Computed values

According to r2SCAN, half-Heusler MnCoSb (F-43m) has a bulk modulus of 103 GPa.